Formula & Case & Method & Remark & Rh Bader charge (ground state) [e] & Bader charge on core-ionised Rh, counting the hole's positive charge [e] \\
\hline
uncovered (111) face of rhodium & surface Rh atom (bonded to H and 9 Rh; level with the adsorbate-free surface's top heavy atom; one of 2 alike) beside reacted B2H6 (split into B2H5 (on Rh) and H (on Rh)), coverage 1.01 per nm² & r2SCAN on r2SCAN+rVV10 geometries & other products may be lower & 0.00 & -0.12 \\